1. amorphous phase of Ru36Al24C40, rapidly cooled from the liquid state: GGA-PBEsol (remark: some light atoms bonded to each other; not fully relaxed; a learned potential made the glass) density of states at the Fermi level 0.35 states/(eV atom)
2. rutile GeO2 in P42/mnm, Zn on Ge's site, charge +1, spin 3/2, about C2h symmetry, nucleus: O with 2 Ge at 1.86 Å and 1 Zn at 1.95 Å, 2.84 Å from the atom with the most spin, mean of 2 alike: HSE isotropic ¹⁷O hyperfine coupling a -12.9 MHz, axial ¹⁷O hyperfine coupling b (A∥ = a + 2b) -7.62 MHz, quadrupole coupling eQVzz/h of ¹⁷O 8.51 MHz, field-gradient asymmetry η 0.16, net spin on the atom (in its Voronoi cell) 0.149 electrons, net s spin on the atom (in its PAW sphere) 0.006 electrons
3. ordered Hf0.5Zr0.5O2 in P-1, triclinic, Au_i, ordered alloy, elemental reference states for all atomic chemical potentials: rev-vdW-DF2 with HSE06 band edges (remark: a lower state may be missing; not checked against measurements) formation energy with Fermi level in mid gap 5.25 eV, most stable charge with Fermi level in mid gap 1 e
4. V_O–2H complex near the a-Al2O3/monolayer WSe2 interface, a-Al2O3 side of interface 1, d = 1.7 Å: r²SCAN+rVV10 (remark: one site in one model; not checked against measurements) binding energy (positive if bound) relative to 2 separate atoms of interstitial H 4.8 Å into the amorphous Al2O3 (Fermi level at mid-gap of monolayer WSe2) 1.00 eV, binding energy (positive if bound) relative to 2 separate atoms of interstitial H 4.8 Å into the amorphous Al2O3 (Fermi level at the CBM of monolayer WSe2) 1.94 eV
5. fluorinated monoclinic HfO2(-111), with 18.3 F per nm², one impact of a neutral 25 eV He atom, incident along the normal, on a line that passes 1.14 Å from F 1.0 Å above the top and 1.30 Å from Hf 0.5 Å below the top, slab at 0 K, at the moment of the greatest force on the projectile: r²SCAN molecular dynamics (remark: one trajectory, not a mean) force on the projectile 27.3 eV/Å, distance from the projectile to the nearest Hf atom 1.28 Å
6. beta-trisilicon tetranitride, K_Si, 1×10²⁰ cm⁻³ defects in the -3 charge state, K displaced on relaxation into an interstitial–vacancy-like pair, without phonon–carrier scattering: r²SCAN + T-matrix and Boltzmann transport (remark: this method missed its lab check on dopants that give free carriers; the defect's scattering is probably a little low; this method makes the pure crystal's conductivity far too high; rough, as a distortion around the defect is nearly unstable) mean phonon-defect scattering rate (2 THz) 1.6 ns⁻¹, mean phonon-defect scattering rate (3 THz) 130 ns⁻¹, mean phonon-defect scattering rate (4 THz) 27 ns⁻¹, mean phonon-defect scattering rate (6 THz) 170 ns⁻¹, mean phonon-defect scattering rate (8 THz) 240 ns⁻¹, mean phonon-defect scattering rate (12 THz) 210 ns⁻¹
7. CHCHC* → CHC* + CH* on Si-precovered (14.4 nm⁻²) Ru/Si-terminated CsCl-type RuSi(110), 0.97 nm² surface supercell: optB88-vdW//rev-vdW-DF2 (remark: the same calculation in rev-vdW-DF2 missed its lab check on clean surfaces' barriers; the barrier may be far too high, as the path may not begin at the reactant's lowest pose; the surface itself rearranges) activation barrier from the adsorbed reactant 2.03 eV, energy of the transition state less that on the clean surface, both relative to the gas 0.06 eV
8. the reaction CH4* → CH3* + H* on Ni-terminated δ-Ni2Si(100) (axes b < a < c) precovered with 7.6 CH3 per nm², 1.05 nm² cell: harmonic transition-state theory on RPBE//rev-vdW-DF2 (remark: the layer rearranges into a higher form than its reference, and a lower one may exist; the search may have missed a lower arrangement of the layer) log10 of the forward rate constant in s⁻¹ (200 °C) -16.7, log10 of the forward rate constant in s⁻¹ (300 °C) -12.0, log10 of the forward rate constant in s⁻¹ (400 °C) -8.7, log10 of the backward rate constant in s⁻¹ (300 °C, per site at unit coverages) 11.8, log10 of the reaction probability per collision from the gas (300 °C, if the layer doesn't block it) -25.3